DFT results

DFT (LDA) gives Ti3MoAl8 in Amm2 (-1.5% uniaxial strain along [100]) a density of states within about 0.4 eV of the Fermi energy of 0.565 states/eV per atom.
DFT (LDA) predicts that NiAs-type ScTe (+3% biaxial strain in (0001), no Poisson relaxation) (remark: doubtful) has a mean Fermi speed of 3.198 10⁵ m/s.
MACE-MPA-0 (machine-learned potential) predicts that Na2NbO6Ta in P4/m has a softest optical mode frequency at q = 0 (negative if unstable) of -130.8 1/cm.
GLLB-SC predicts that S4SnTi in P3m1 (1 GPa) has a hole conductivity effective mass (directional harmonic mean) of 0.734 mₑ.
r²SCAN+rVV10 predicts that polar orthorhombic O2Zr ((001) plane strained biaxially by -2%) has an electron effective mass m* of 1.16 mₑ.
r²SCAN+D3(BJ) predicts that AlAs4Ga3 in P-4m2 has a calculated minimum direct band gap of 1.367 eV. In the lab, Ga0.75Al0.25As (alloy, F-43m) shows a band gap of 1.81 eV (film, 300 K, direct, reflectivity).
r²SCAN0 predicts that Hf2LaNaO6 in P4/mmm has a calculated minimum direct band gap of 6.513 eV.
DFT-PBEsol predicts that HfN in P63/mmc (initial space group P63/mmc) has an a-axis lattice constant of 3.120 angstrom, a lattice parameter c of 5.379 angstrom, a D_calc of 14.10 g/cm^3, a ⟨dNN⟩ of 2.248 angstrom and a shortest interatomic distance involving Hf of 2.248 angstrom. Measurements on HfN (Fm-3m) find a density of 13840 kg/m³.
DFT-PBEsol gives Ge3Si2 in R-3m (-1.2% biaxial strain in the (0001) plane) a cell volume per atom of 21.2 Å³ per atom.
DFT-PBEsol predicts that AlIn2O6Sc in R3 (ε_[0001] = -1%, uniaxial) has a cell volume per atom of 11.1 Å³ per atom.
DFT-PBEsol predicts that InN2Sc in R-3m ((0001) plane strained biaxially by +2.4%) has an a-axis lattice constant of 3.330 angstrom, a lattice parameter c of 15.36 angstrom, a D_calc of 6.343 g/cm^3, a ⟨dNN⟩ of 2.291 angstrom, a minimum first-shell coordination distance d_min of N of 2.272 angstrom and a longest N bond length in the first coordination shell of 2.348 angstrom.
DFT-PBE gives a free-standing 2D crystal of Mo3S8W (uniaxial ε = +3% along the shortest lattice translation) an IP of 5.78 eV.
Stillinger-Weber (force field) gives Cd2Hg2SSeTe2 in Pmm2 a polycrystalline shear modulus in the Voigt-Reuss-Hill approximation of 20.45 GPa, a VRH-averaged elastic modulus E of 53.83 GPa, an isotropic Poisson ratio (VRH) of 0.316, a vL (polycrystal) of 3.322 km s⁻¹, a vt (polycrystal) of 1.723 km s⁻¹ and an elastic-constant Debye temperature TD of 185.0 K.
PET-OMat-S (machine-learned potential) gives Al3NbNi3Ti in R3m a bulk modulus B0 of 139 GPa.
DFT-PBE predicts that Ge7Si3 in R3m (+1% biaxial strain in (11-20), no Poisson relaxation) has an E(ε) − E(0) of 2.148 meV per atom and an average in-plane stress (σxx + σyy)/2 (tensile > 0) of 1.670 GPa.
PBE+D3(BJ) gives MoS2Se2W in P3m1 a cell volume per atom of 18.5 Å³ per atom.
PET-OMat-S (machine-learned potential) predicts that Al2Be2NiZn in Pm (remark: without LO-TO splitting) has a top zone-centre optical mode of 583 1/cm.
PET-OMAD-S (machine-learned potential) predicts that Al8Cu3Pt in C222 ((100) plane strained biaxially by -3%) has a cell volume per atom of 14.5 Å³ per atom.
DFT-r2SCAN gives GePbSTe in R3m an E_form of -0.31 eV/atom.
DFT-PBEsol gives Al2NbTi in Fm-3m an E_form of -0.15 eV/atom.
DFT-PBE gives HgSe2Zn in P3m1 (P3m1 ordering, 12% unlike pairs) an E_form of -0.42 eV/atom.
DFT-PBE gives AsCr2P in Pmn21 (ε_[010] = +1%, uniaxial) an a-axis lattice constant of 3.132 angstrom, a b of 5.590 angstrom, a lattice parameter c of 6.083 angstrom, a D_calc of 6.545 g/cm^3, a ⟨dNN⟩ of 2.341 angstrom and a minimum first-shell coordination distance d_min of P of 2.299 angstrom.
RPBE gives K3NbO8 in I-42m (+3.6% biaxial strain in the (100) plane, other dimensions held) a calculated minimum direct band gap of 2.969 eV.
DFT-PBEsol predicts that Ag5BrCl4 in C2/m ((001) plane strained biaxially by -1.5%) has a longest Br bond length in the first coordination shell of 2.801 angstrom and a strain component in the direction normal to (001) of 2.313 %.
PBE+U predicts that Lu2NiO6V in P21/c has a cell volume per atom of 10.9 Å³ per atom.
DFT-r2SCAN predicts that FK2O3P in Pnma (ε_[100] = +2.4%, uniaxial) has a calculated bandgap of 5.27 eV.
PBE+D3(BJ) gives CuInSTe in I212121 (+3.6% shear strain between [100] and [010]) a calculated bandgap of 0.00 eV.
PBE+U gives Ba2IrO6V in Fm-3m a maximum site-projected spin moment of 0.000 μ_B.
DFT-PBE gives MnHgS2 in P3m1 (remark: not the ground state; doubtful) a density of states within about 0.2 eV of the Fermi energy of 0.030 states/eV per atom and a spin polarization P close to the Fermi level of 7.59 %.
MACE-MPA-0 (machine-learned potential) gives AlO6Y3 in Cm (remark: without LO-TO splitting) a top zone-centre optical mode of 667 1/cm.
PBE0 gives Ba2SnTiO6 in P4/mmm a calculated bandgap of 4.03 eV.
PET-MAD-S 1.6 (machine-learned potential) predicts that CSn in P-6m2 (remark: doubtful: it includes the strain energy of another functional's geometry) has an E_form of 1.63 eV/atom.